Calculated properties

Task: estimate the r²SCAN+rVV10 result for monoclinic Ag2 Ge1 Hg1 S1 Te3 (Cm).
Answer: band centre from the valence band top (filled shells, S 3p) -3.39 eV

Q: What does r²SCAN+rVV10 give for monoclinic ordered SnBr$_{0.5}$Cl$_{1.5}$ (C2/m)?
A: The band centre from the valence band top (filled shells, Cl 3p) is -2.44 eV.

Task: estimate the r²SCAN+U result for orthorhombic Cl7 Pu2 Rb1 (Cmmm).
Answer: band centre from the valence band top (filled shells, Cl 3p) -2.62 eV

Task: estimate the r2SCAN meta-GGA result for hexagonal Cu6 Ge1 Mo1 S8 (P6$_{3}$mc).
Answer: band centre from the valence band top (filled shells, Mo 4d) -4.36 eV, electrons per atom (filled shells, S 3p) 4.7 and band centre from the valence band top (filled shells, S 3p) -4.06 eV

Q: What does r²SCAN+rVV10 give for monoclinic Cs1 K1 S3 U1 (C2/c)?
A: The band centre from the valence band top (filled shells, U 5f) is -0.74 eV, the electrons per atom (filled shells, S 3p) is 4.7 and the band centre from the valence band top (filled shells, S 3p) is -2.34 eV.

Q: What does r²SCAN+rVV10 give for rhombohedral ordered PbTe$_{0.5}$Se$_{0.5}$ (R$\bar{3}$m)?
A: The band centre from the valence band top (filled shells, Te 5p) is -2.07 eV, the electrons per atom (filled shells, Se 4p) is 4.6 and the band centre from the valence band top (filled shells, Se 4p) is -2.41 eV.

Q: What does r²SCAN+U give for rhombohedral Cl9 Cs3 Pu2 (R$\bar{3}$c)?
A: The band centre from the valence band top (filled shells, Cl 3p) is -2.66 eV.

Q: What does r²SCAN+rVV10 give for orthorhombic Cl1 Cs1 Hg2 S2 (Pmmn)?
A: The band centre from the valence band top (filled shells, Cl 3p) is -1.05 eV.

Task: estimate the r²SCAN+rVV10 result for triclinic Ca1 I4 S8 Sb6 (P$\bar{1}$).
Answer: band centre from the valence band top (filled shells, I 5p) -1.40 eV

Task: estimate the r²SCAN+U result for cubic Br6 Rb2 U1 (Fm$\bar{3}$m).
Answer: band centre from the valence band top (filled shells, Br 4p) -2.03 eV

Q: What does r²SCAN+rVV10 give for monoclinic Cl6 Rb2 Sn1 Tl2 (C2/m)?
A: The band centre from the valence band top (filled shells, Sn 5s) is -4.54 eV, the electrons per atom (filled shells, Sn 5p) is 1.3, the electrons per atom (filled shells, Cl 3p) is 5.6 and the band centre from the valence band top (filled shells, Cl 3p) is -2.40 eV.

Q: What does r²SCAN+rVV10 give for monoclinic Br4 I2 Os1 Tl2 (C2/m)?
A: The band centre from the valence band top (filled shells, I 5p) is -2.43 eV, the electrons per atom (filled shells, Br 4p) is 5.3 and the band centre from the valence band top (filled shells, Br 4p) is -2.90 eV.